Relaxed structures from a DFT study of a neutral In atom on Si's site in H-covered Si(001)-2×1, strained by −3.0% in its plane

They can include metastable forms, forms that only their symmetry keeps from distorting, and reference structures, such as a clean host or a free molecule. Many lattices were held, and may come from another functional. Learned potentials proposed many of the starting structures, and made any amorphous part.

A slab (48 H, 1 In and 223 Si atoms, net moment 1 μB), relaxed in r2SCAN+rVV10 with the first 64 atoms held:
272
Lattice="14.9135 0 0 0 14.9135 0 0 0 32.5" pbc="T T F"
H 1.111 1.864 6
H 2.618 1.864 6
H 4.839 1.864 6
H 6.346 1.864 6
H 8.568 1.864 6
H 10.074 1.864 6
H 12.296 1.864 6
H 13.803 1.864 6
H 1.111 5.593 6
H 2.618 5.593 6
H 4.839 5.593 6
H 6.346 5.593 6
H 8.568 5.593 6
H 10.074 5.593 6
H 12.296 5.593 6
H 13.803 5.593 6
H 1.111 9.321 6
H 2.618 9.321 6
H 4.839 9.321 6
H 6.346 9.321 6
H 8.568 9.321 6
H 10.074 9.321 6
H 12.296 9.321 6
H 13.803 9.321 6
H 1.111 13.049 6
H 2.618 13.049 6
H 4.839 13.049 6
H 6.346 13.049 6
H 8.568 13.049 6
H 10.074 13.049 6
H 12.296 13.049 6
H 13.803 13.049 6
Si 0 1.864 6.993
Si 3.728 1.864 6.993
Si 7.457 1.864 6.993
Si 11.185 1.864 6.993
Si 0 5.593 6.993
Si 3.728 5.593 6.993
Si 7.457 5.593 6.993
Si 11.185 5.593 6.993
Si 0 9.321 6.993
Si 3.728 9.321 6.993
Si 7.457 9.321 6.993
Si 11.185 9.321 6.993
Si 0 13.049 6.993
Si 3.728 13.049 6.993
Si 7.457 13.049 6.993
Si 11.185 13.049 6.993
Si 0 0 8.38
Si 3.728 0 8.38
Si 7.457 0 8.38
Si 11.185 0 8.38
Si 0 3.728 8.38
Si 3.728 3.728 8.38
Si 7.457 3.728 8.38
Si 11.185 3.728 8.38
Si 0 7.457 8.38
Si 3.728 7.457 8.38
Si 7.457 7.457 8.38
Si 11.185 7.457 8.38
Si 0 11.185 8.38
Si 3.728 11.185 8.38
Si 7.457 11.185 8.38
Si 11.185 11.185 8.38
Si 5.592 -0.001 9.77
Si 1.864 3.729 9.763
Si 5.592 3.729 9.771
Si 9.321 3.726 9.764
Si 13.051 3.726 9.77
Si 1.864 7.459 9.763
Si 5.591 7.459 9.77
Si 9.322 7.457 9.764
Si 13.05 7.456 9.77
Si 1.861 11.196 9.759
Si 5.593 11.189 9.77
Si 9.32 11.187 9.764
Si 13.051 11.188 9.768
Si 1.863 14.911 9.761
Si 9.321 14.91 9.763
Si 13.052 14.903 9.765
Si 1.861 1.86 11.141
Si 9.324 1.86 11.147
Si 13.064 1.852 11.147
Si 1.863 5.594 11.147
Si 9.323 5.591 11.147
Si 1.849 9.333 11.134
Si 9.319 9.323 11.148
Si 5.594 1.863 11.16
Si 5.591 5.595 11.159
Si 13.053 5.591 11.159
Si 5.589 9.326 11.158
Si 13.054 9.325 11.153
Si 9.321 13.049 11.154
Si 13.048 13.047 11.166
Si 1.865 13.053 11.154
Si 5.592 13.051 11.165
Si 11.197 1.839 12.518
Si 0.012 1.86 12.545
Si 3.715 1.857 12.53
Si 7.466 1.863 12.542
Si 0.009 5.592 12.547
Si 3.72 5.597 12.542
Si 7.464 5.593 12.539
Si 11.182 5.588 12.54
Si 0.004 9.32 12.545
Si 3.702 9.347 12.518
Si 7.46 9.321 12.541
Si 11.185 9.329 12.529
Si 0.007 13.049 12.547
Si 7.462 13.051 12.548
Si 11.176 13.044 12.552
Si 3.722 13.056 12.551
Si 3.719 0.008 13.94
Si 7.467 0.003 13.939
Si 0.022 3.725 13.934
Si 3.711 3.718 13.912
Si 7.475 3.729 13.929
Si 11.205 3.696 13.893
Si 0.008 7.456 13.937
Si 3.685 7.49 13.892
Si 7.463 7.457 13.929
Si 11.182 7.468 13.908
Si 0.007 11.184 13.936
Si 3.711 11.191 13.936
Si 7.464 11.183 13.936
Si 11.167 11.178 13.939
Si 0.014 14.912 13.938
Si 11.175 14.91 13.938
Si 5.55 7.5 15.248
Si 5.595 0.017 15.311
Si 1.875 3.73 15.35
Si 5.583 3.727 15.275
Si 9.365 3.69 15.293
Si 13.057 3.722 15.297
Si 1.863 7.459 15.349
Si 9.336 7.459 15.316
Si 13.043 7.452 15.301
Si 1.859 11.187 15.35
Si 5.588 11.193 15.304
Si 13.045 11.18 15.303
Si 13.051 14.909 15.305
Si 1.866 0.002 15.352
Si 9.312 11.17 15.353
Si 9.319 14.909 15.351
Si 5.467 5.631 16.562
Si 9.441 5.56 16.627
Si 1.87 1.867 16.75
Si 5.599 1.886 16.694
Si 9.324 1.865 16.749
Si 13.054 1.861 16.683
Si 13.068 5.585 16.681
Si 1.858 9.323 16.748
Si 5.579 9.327 16.685
Si 13.041 9.315 16.683
Si 9.317 13.04 16.749
Si 13.047 13.044 16.685
Si 1.863 13.05 16.75
Si 5.589 13.059 16.687
Si 1.86 5.593 16.751
Si 9.309 9.3 16.752
Si 3.765 1.87 18.11
Si 7.431 1.863 18.116
Si 11.221 1.855 18.102
Si 14.886 1.865 18.105
Si 3.754 5.601 18.106
In 7.427 5.588 18.107
Si 11.237 5.575 18.093
Si 14.886 5.589 18.111
Si 3.751 9.326 18.11
Si 7.409 9.327 18.109
Si 11.207 9.309 18.102
Si 14.873 9.319 18.104
Si 7.421 13.05 18.107
Si 11.213 13.04 18.104
Si 14.879 13.047 18.107
Si 3.759 13.053 18.111
Si 3.776 0.004 19.499
Si 14.867 0 19.495
Si 3.794 3.734 19.498
Si 11.233 3.716 19.493
Si 14.874 3.724 19.5
Si 11.209 7.441 19.484
Si 3.772 7.464 19.501
Si 14.858 7.456 19.496
Si 3.767 11.189 19.502
Si 7.396 11.191 19.504
Si 11.221 11.173 19.491
Si 14.86 11.182 19.495
Si 7.409 14.909 19.506
Si 11.229 14.905 19.492
Si 7.43 3.61 19.646
Si 7.362 7.582 19.635
Si 1.863 0.001 20.796
Si 1.877 3.729 20.794
Si 1.857 7.461 20.798
Si 9.321 7.457 20.823
Si 1.854 11.184 20.799
Si 9.313 11.166 20.795
Si 9.324 14.908 20.801
Si 9.362 3.678 20.855
Si 5.588 0.006 20.984
Si 5.577 3.706 21.026
Si 13.049 3.721 20.971
Si 5.543 7.497 21.043
Si 13.029 7.451 20.964
Si 5.579 11.184 20.986
Si 13.038 11.178 20.966
Si 13.045 14.912 20.967
Si 9.36 1.825 22.21
Si 1.871 1.864 22.157
Si 1.861 5.593 22.153
Si 9.316 5.579 22.166
Si 1.86 9.324 22.163
Si 9.332 9.32 22.183
Si 9.311 13.035 22.15
Si 1.852 13.05 22.154
Si 5.576 1.848 22.442
Si 13.045 1.857 22.395
Si 5.584 5.595 22.418
Si 13.039 5.588 22.385
Si 13.036 9.315 22.386
Si 13.035 13.045 22.379
Si 5.579 13.052 22.404
Si 5.556 9.351 22.454
Si 7.557 1.85 23.687
Si 11.12 1.836 23.722
Si 0.093 1.863 23.658
Si 3.617 1.852 23.701
Si 0.083 5.591 23.658
Si 3.62 5.594 23.68
Si 7.548 5.585 23.682
Si 11.089 5.585 23.672
Si 0.078 9.319 23.661
Si 3.602 9.341 23.713
Si 7.547 9.318 23.681
Si 11.099 9.325 23.693
Si 3.614 13.048 23.677
Si 7.546 13.043 23.668
Si 11.083 13.039 23.66
Si 0.072 13.05 23.656
Si 0.65 3.728 24.927
Si 3.041 3.73 24.945
Si 8.13 3.719 24.945
Si 10.524 3.723 24.946
Si 10.521 7.45 24.94
Si 0.644 7.454 24.929
Si 3.034 7.455 24.948
Si 8.128 7.451 24.943
Si 0.624 11.19 24.93
Si 8.128 11.183 24.94
Si 10.521 11.189 24.948
Si 0.638 14.909 24.929
Si 8.132 14.896 24.948
Si 3.012 11.203 24.961
Si 3.026 14.902 24.952
Si 10.527 14.881 24.963
H 0.057 3.728 26.296
H 3.614 3.738 26.322
H 7.553 3.721 26.32
H 11.096 3.749 26.324
H 3.605 7.447 26.326
H 11.1 7.444 26.315
H 0.05 7.45 26.297
H 7.552 7.451 26.319
H 0.021 11.193 26.294
H 3.585 11.217 26.338
H 7.545 11.193 26.313
H 11.101 11.218 26.322
H 11.097 14.828 26.34
H 0.037 14.912 26.295
H 3.601 14.888 26.328
H 7.545 14.879 26.319

A slab (48 H, 1 In and 223 Si atoms, net moment 1 μB), relaxed in r2SCAN+rVV10 with the first 64 atoms held:
272
Lattice="14.9135 0 0 0 14.9135 0 0 0 32.5" pbc="T T F"
H 1.111 1.864 6
H 2.618 1.864 6
H 4.839 1.864 6
H 6.346 1.864 6
H 8.568 1.864 6
H 10.074 1.864 6
H 12.296 1.864 6
H 13.803 1.864 6
H 1.111 5.593 6
H 2.618 5.593 6
H 4.839 5.593 6
H 6.346 5.593 6
H 8.568 5.593 6
H 10.074 5.593 6
H 12.296 5.593 6
H 13.803 5.593 6
H 1.111 9.321 6
H 2.618 9.321 6
H 4.839 9.321 6
H 6.346 9.321 6
H 8.568 9.321 6
H 10.074 9.321 6
H 12.296 9.321 6
H 13.803 9.321 6
H 1.111 13.049 6
H 2.618 13.049 6
H 4.839 13.049 6
H 6.346 13.049 6
H 8.568 13.049 6
H 10.074 13.049 6
H 12.296 13.049 6
H 13.803 13.049 6
Si 0 1.864 6.993
Si 3.728 1.864 6.993
Si 7.457 1.864 6.993
Si 11.185 1.864 6.993
Si 0 5.593 6.993
Si 3.728 5.593 6.993
Si 7.457 5.593 6.993
Si 11.185 5.593 6.993
Si 0 9.321 6.993
Si 3.728 9.321 6.993
Si 7.457 9.321 6.993
Si 11.185 9.321 6.993
Si 0 13.049 6.993
Si 3.728 13.049 6.993
Si 7.457 13.049 6.993
Si 11.185 13.049 6.993
Si 0 0 8.38
Si 3.728 0 8.38
Si 7.457 0 8.38
Si 11.185 0 8.38
Si 0 3.728 8.38
Si 3.728 3.728 8.38
Si 7.457 3.728 8.38
Si 11.185 3.728 8.38
Si 0 7.457 8.38
Si 3.728 7.457 8.38
Si 7.457 7.457 8.38
Si 11.185 7.457 8.38
Si 0 11.185 8.38
Si 3.728 11.185 8.38
Si 7.457 11.185 8.38
Si 11.185 11.185 8.38
Si 9.334 3.703 9.746
Si 1.865 0.004 9.766
Si 5.592 0.006 9.775
Si 1.865 3.735 9.769
Si 5.585 3.722 9.759
Si 13.049 3.729 9.775
Si 1.865 7.46 9.768
Si 5.59 7.462 9.767
Si 9.323 7.452 9.76
Si 13.048 7.455 9.775
Si 1.864 11.187 9.768
Si 5.58 11.211 9.752
Si 9.328 11.191 9.753
Si 13.048 11.181 9.775
Si 9.322 14.907 9.768
Si 13.049 14.912 9.773
Si 5.582 5.584 11.143
Si 9.361 5.561 11.114
Si 9.331 9.328 11.133
Si 5.553 9.353 11.127
Si 1.866 1.869 11.153
Si 5.595 1.871 11.172
Si 9.325 1.857 11.159
Si 13.052 1.863 11.165
Si 1.874 5.599 11.16
Si 13.054 5.592 11.17
Si 1.857 9.324 11.156
Si 13.038 9.317 11.172
Si 9.32 13.042 11.16
Si 13.048 13.047 11.165
Si 1.863 13.053 11.153
Si 5.59 13.056 11.173
Si 7.49 5.489 12.425
Si 7.435 9.431 12.426
Si 0.009 1.866 12.55
Si 0.005 13.051 12.549
Si 3.722 1.872 12.553
Si 7.468 1.858 12.555
Si 11.184 1.86 12.553
Si 0.014 5.596 12.553
Si 3.733 5.605 12.56
Si 11.184 5.59 12.558
Si -0.001 9.32 12.552
Si 3.713 9.329 12.556
Si 11.166 9.31 12.563
Si 11.179 13.045 12.553
Si 3.717 13.057 12.553
Si 7.462 13.055 12.556
Si 0.011 0.002 13.94
Si 3.716 0.008 13.944
Si 0.017 3.73 13.941
Si 3.72 3.738 13.943
Si 7.48 3.732 13.945
Si 11.182 3.724 13.944
Si 0.011 7.458 13.945
Si 0.007 11.186 13.94
Si 3.708 11.193 13.943
Si 7.46 11.183 13.949
Si 11.17 11.18 13.943
Si 11.176 14.909 13.943
Si 7.47 0 13.956
Si 11.194 7.448 13.96
Si 3.694 7.47 13.955
In 7.477 7.456 13.989
Si 5.59 0.012 15.314
Si 13.052 0 15.311
Si 13.057 3.728 15.311
Si 5.598 3.754 15.306
Si 13.064 7.455 15.315
Si 5.581 11.187 15.313
Si 13.046 11.183 15.31
Si 1.862 0.005 15.356
Si 1.868 3.736 15.357
Si 9.333 3.732 15.359
Si 1.848 7.464 15.359
Si 5.457 7.497 15.436
Si 1.857 11.19 15.357
Si 9.319 11.164 15.355
Si 9.326 14.907 15.36
Si 9.459 7.428 15.492
Si 5.596 1.884 16.689
Si 13.053 1.864 16.693
Si 5.576 5.594 16.726
Si 13.055 5.589 16.697
Si 13.043 9.322 16.695
Si 13.048 13.047 16.691
Si 5.588 13.056 16.693
Si 1.865 1.871 16.753
Si 9.327 1.863 16.755
Si 1.872 5.598 16.758
Si 9.37 5.555 16.819
Si 1.859 9.329 16.76
Si 9.345 9.329 16.797
Si 5.546 9.364 16.756
Si 9.319 13.035 16.753
Si 1.859 13.054 16.754
Si 3.761 1.876 18.111
Si 7.428 1.871 18.109
Si 11.223 1.862 18.117
Si 14.884 1.868 18.115
Si 3.752 5.583 18.144
Si 7.431 5.596 18.118
Si 14.889 5.592 18.117
Si 7.422 9.324 18.12
Si 11.233 9.338 18.149
Si 14.876 9.327 18.116
Si 7.423 13.048 18.11
Si 11.217 13.044 18.114
Si 3.754 13.056 18.115
Si 14.878 13.052 18.115
Si 11.254 5.56 18.162
Si 3.726 9.359 18.163
Si 3.774 0.009 19.499
Si 7.411 0.003 19.497
Si 14.866 0.003 19.503
Si 3.765 3.722 19.525
Si 7.414 3.731 19.506
Si 11.256 3.704 19.539
Si 14.869 3.729 19.51
Si 3.771 7.464 19.511
Si 7.412 7.459 19.509
Si 11.24 7.454 19.512
Si 14.867 7.46 19.503
Si 3.751 11.216 19.538
Si 7.407 11.188 19.507
Si 11.244 11.198 19.53
Si 14.861 11.191 19.508
Si 11.234 14.91 19.502
Si 1.863 0.006 20.802
Si 9.32 0.002 20.798
Si 1.857 3.726 20.82
Si 9.325 3.727 20.806
Si 1.861 7.462 20.808
Si 9.324 7.458 20.804
Si 1.844 11.204 20.827
Si 9.318 11.19 20.806
Si 5.593 0.005 20.973
Si 13.051 0.001 20.984
Si 5.595 3.73 20.982
Si 13.067 3.716 21.007
Si 5.592 7.461 20.982
Si 13.055 7.458 20.988
Si 5.59 11.194 20.984
Si 13.057 11.196 21.001
Si 1.857 1.861 22.172
Si 9.319 1.862 22.161
Si 1.859 5.598 22.166
Si 9.322 5.593 22.16
Si 1.858 9.327 22.165
Si 9.319 9.323 22.16
Si 1.851 13.068 22.177
Si 9.317 13.055 22.16
Si 5.593 1.865 22.398
Si 13.058 1.854 22.419
Si 5.591 5.596 22.398
Si 13.053 5.594 22.408
Si 5.589 9.326 22.399
Si 13.051 9.323 22.407
Si 5.591 13.058 22.399
Si 13.054 13.059 22.415
Si 0.098 1.858 23.696
Si 3.636 1.867 23.673
Si 7.549 1.864 23.673
Si 11.088 1.864 23.675
Si 0.095 5.597 23.684
Si 3.634 5.597 23.672
Si 7.55 5.594 23.67
Si 11.09 5.594 23.675
Si 0.093 9.324 23.684
Si 3.632 9.327 23.673
Si 7.548 9.324 23.67
Si 11.088 9.325 23.673
Si 0.092 13.065 23.699
Si 3.633 13.057 23.673
Si 7.548 13.056 23.674
Si 11.086 13.054 23.673
Si 3.074 0.005 24.946
Si 8.122 0.003 24.942
Si 10.513 0.002 24.941
Si 0.674 3.732 24.945
Si 3.065 3.732 24.937
Si 8.123 3.73 24.934
Si 10.514 3.73 24.937
Si 0.672 7.461 24.948
Si 3.064 7.462 24.938
Si 8.121 7.459 24.934
Si 10.513 7.46 24.936
Si 0.671 11.19 24.944
Si 3.063 11.191 24.937
Si 8.121 11.188 24.934
Si 10.513 11.189 24.936
Si 0.682 0.006 24.969
H 0.109 0.01 26.346
H 3.67 0.005 26.313
H 7.539 0.003 26.315
H 11.097 0.001 26.314
H 0.099 3.735 26.321
H 3.651 3.732 26.31
H 7.541 3.729 26.308
H 11.094 3.728 26.312
H 0.095 7.46 26.324
H 3.651 7.462 26.31
H 7.539 7.458 26.307
H 11.093 7.461 26.311
H 0.098 11.185 26.321
H 3.648 11.191 26.31
H 7.539 11.188 26.307
H 11.093 11.19 26.31

A slab (47 H, 1 In and 223 Si atoms), relaxed in r2SCAN+rVV10 with the first 64 atoms held:
271
Lattice="14.9135 0 0 0 14.9135 0 0 0 32.5" pbc="T T F"
H 1.111 1.864 6
H 2.618 1.864 6
H 4.839 1.864 6
H 6.346 1.864 6
H 8.568 1.864 6
H 10.074 1.864 6
H 12.296 1.864 6
H 13.803 1.864 6
H 1.111 5.593 6
H 2.618 5.593 6
H 4.839 5.593 6
H 6.346 5.593 6
H 8.568 5.593 6
H 10.074 5.593 6
H 12.296 5.593 6
H 13.803 5.593 6
H 1.111 9.321 6
H 2.618 9.321 6
H 4.839 9.321 6
H 6.346 9.321 6
H 8.568 9.321 6
H 10.074 9.321 6
H 12.296 9.321 6
H 13.803 9.321 6
H 1.111 13.049 6
H 2.618 13.049 6
H 4.839 13.049 6
H 6.346 13.049 6
H 8.568 13.049 6
H 10.074 13.049 6
H 12.296 13.049 6
H 13.803 13.049 6
Si 0 1.864 6.993
Si 3.728 1.864 6.993
Si 7.457 1.864 6.993
Si 11.185 1.864 6.993
Si 0 5.593 6.993
Si 3.728 5.593 6.993
Si 7.457 5.593 6.993
Si 11.185 5.593 6.993
Si 0 9.321 6.993
Si 3.728 9.321 6.993
Si 7.457 9.321 6.993
Si 11.185 9.321 6.993
Si 0 13.049 6.993
Si 3.728 13.049 6.993
Si 7.457 13.049 6.993
Si 11.185 13.049 6.993
Si 0 0 8.38
Si 3.728 0 8.38
Si 7.457 0 8.38
Si 11.185 0 8.38
Si 0 3.728 8.38
Si 3.728 3.728 8.38
Si 7.457 3.728 8.38
Si 11.185 3.728 8.38
Si 0 7.457 8.38
Si 3.728 7.457 8.38
Si 7.457 7.457 8.38
Si 11.185 7.457 8.38
Si 0 11.185 8.38
Si 3.728 11.185 8.38
Si 7.457 11.185 8.38
Si 11.185 11.185 8.38
Si 1.865 0 9.763
Si 5.592 0 9.769
Si 9.322 0 9.763
Si 13.048 0 9.769
Si 1.865 3.728 9.763
Si 5.593 3.729 9.769
Si 9.321 3.729 9.762
Si 13.049 3.729 9.768
Si 1.865 7.457 9.762
Si 5.592 7.457 9.768
Si 9.322 7.457 9.762
Si 13.048 7.457 9.768
Si 1.865 11.186 9.763
Si 5.593 11.184 9.769
Si 9.321 11.185 9.762
Si 13.049 11.184 9.768
Si 1.865 1.864 11.148
Si 9.321 1.865 11.146
Si 1.865 5.593 11.147
Si 9.322 5.593 11.146
Si 1.865 9.321 11.147
Si 9.321 9.321 11.146
Si 1.865 13.049 11.148
Si 9.321 13.049 11.146
Si 5.593 1.865 11.157
Si 13.048 1.865 11.157
Si 5.593 5.593 11.158
Si 13.048 5.593 11.158
Si 5.593 9.32 11.158
Si 13.048 9.32 11.158
Si 5.593 13.048 11.157
Si 13.048 13.048 11.157
Si 0.004 1.866 12.538
Si 3.724 1.865 12.54
Si 7.464 1.864 12.538
Si 11.178 1.865 12.54
Si 0.006 5.594 12.537
Si 3.723 5.593 12.54
Si 7.464 5.593 12.539
Si 11.178 5.594 12.54
Si 0.005 9.32 12.538
Si 3.722 9.32 12.54
Si 7.463 9.319 12.539
Si 11.177 9.32 12.54
Si 0.004 13.047 12.538
Si 3.724 13.049 12.541
Si 7.464 13.047 12.538
Si 11.177 13.049 12.54
Si 0.005 0 13.921
Si 3.723 0 13.928
Si 7.468 -0.001 13.924
Si 11.172 0 13.925
Si 0.009 3.731 13.926
Si 3.718 3.73 13.927
Si 7.468 3.729 13.926
Si 11.172 3.729 13.927
Si 0.009 7.457 13.927
Si 3.72 7.457 13.928
Si 7.468 7.456 13.928
Si 11.171 7.457 13.929
Si 0.007 11.182 13.926
Si 3.717 11.184 13.927
Si 7.467 11.183 13.927
Si 11.171 11.184 13.927
Si 1.862 0 15.322
Si 5.599 0 15.297
Si 9.319 -0.001 15.334
Si 13.045 0 15.292
Si 1.863 3.731 15.333
Si 5.593 3.73 15.293
Si 9.32 3.73 15.338
Si 13.047 3.732 15.293
Si 1.864 7.457 15.332
Si 5.595 7.457 15.295
Si 9.32 7.456 15.34
Si 13.047 7.457 15.294
Si 1.862 11.183 15.334
Si 5.592 11.183 15.293
Si 9.319 11.183 15.338
Si 13.046 11.181 15.294
Si 1.864 1.86 16.718
Si 5.6 1.867 16.674
Si 9.321 1.863 16.73
Si 13.048 1.866 16.669
Si 1.865 5.595 16.73
Si 5.596 5.592 16.675
Si 9.321 5.593 16.738
Si 13.044 5.595 16.677
Si 1.865 9.318 16.73
Si 5.596 9.32 16.676
Si 9.321 9.32 16.738
Si 13.044 9.318 16.677
Si 5.6 13.045 16.674
Si 9.321 13.049 16.73
Si 13.048 13.047 16.669
Si 1.863 13.053 16.719
Si 3.756 1.858 18.075
Si 7.434 1.871 18.097
Si 11.215 1.868 18.087
Si 14.886 1.86 18.079
Si 3.761 5.595 18.088
Si 7.428 5.593 18.098
Si 11.212 5.599 18.102
Si 14.883 5.594 18.086
Si 3.76 9.317 18.089
Si 7.428 9.32 18.098
Si 11.212 9.313 18.102
Si 14.883 9.319 18.086
Si 7.433 13.042 18.096
Si 11.215 13.045 18.087
Si 3.756 13.055 18.075
Si 14.886 13.053 18.079
Si 3.777 0 19.469
Si 7.416 0 19.474
Si 11.241 0 19.467
Si 14.874 0 19.471
Si 3.77 3.719 19.458
Si 7.427 3.734 19.493
Si 11.229 3.73 19.481
Si 14.877 3.723 19.463
Si 3.778 7.456 19.484
Si 7.416 7.456 19.49
Si 11.215 7.456 19.507
Si 14.865 7.457 19.476
Si 3.769 11.194 19.459
Si 7.427 11.179 19.493
Si 11.229 11.183 19.481
Si 14.877 11.191 19.463
Si 1.87 -0.001 20.771
Si 9.333 0 20.762
Si 1.868 3.725 20.768
Si 9.335 3.748 20.808
Si 1.862 7.456 20.774
Si 9.305 7.456 20.824
Si 1.868 11.188 20.768
Si 9.335 11.165 20.808
Si 5.594 -0.001 20.943
Si 13.056 -0.001 20.944
Si 5.582 3.713 20.93
Si 13.062 3.716 20.932
Si 5.582 11.199 20.931
Si 13.062 11.196 20.932
Si 5.599 7.456 20.962
Si 13.051 7.456 20.958
Si 1.871 1.863 22.128
Si 9.333 1.857 22.126
Si 1.86 5.589 22.125
Si 1.86 9.324 22.125
Si 1.871 13.049 22.128
Si 9.332 13.056 22.127
Si 9.311 5.603 22.205
Si 9.312 9.31 22.205
Si 5.569 5.566 22.348
Si 5.57 9.347 22.348
Si 5.596 1.859 22.364
Si 13.058 1.862 22.362
Si 13.061 5.57 22.351
Si 13.061 9.342 22.351
Si 13.058 13.05 22.361
Si 5.595 13.053 22.364
Si 7.56 1.824 23.628
Si 0.1 1.862 23.638
Si 3.64 1.862 23.641
Si 11.103 1.861 23.636
Si 0.094 5.585 23.638
Si 3.626 5.587 23.635
Si 0.094 9.326 23.637
Si 3.626 9.325 23.635
Si 0.1 13.05 23.638
Si 3.64 13.05 23.641
Si 7.56 13.087 23.629
Si 11.102 13.052 23.636
Si 7.477 5.453 23.659
Si 11.141 5.589 23.672
Si 11.141 9.324 23.672
Si 7.478 9.458 23.659
Si 0.672 -0.001 24.903
Si 3.064 0 24.906
Si 8.141 -0.001 24.907
Si 10.531 -0.001 24.905
Si 8.135 3.642 24.912
Si 0.67 3.724 24.905
Si 3.061 3.725 24.904
Si 10.527 3.715 24.912
Si 0.666 7.456 24.893
Si 3.061 7.456 24.893
In 8.314 7.455 24.921
Si 0.669 11.187 24.905
Si 3.06 11.187 24.904
Si 10.527 11.197 24.912
Si 8.135 11.268 24.912
Si 10.891 7.456 25.026
H 0.09 0 26.277
H 3.644 0 26.28
H 7.55 0 26.277
H 11.115 0 26.278
H 7.558 3.631 26.288
H 0.087 3.722 26.279
H 3.645 3.731 26.277
H 11.097 3.686 26.291
H 0.095 7.456 26.271
H 3.638 7.456 26.27
H 11.682 7.457 26.287
H 0.087 11.188 26.278
H 3.644 11.181 26.277
H 11.098 11.226 26.291
H 7.559 11.28 26.288
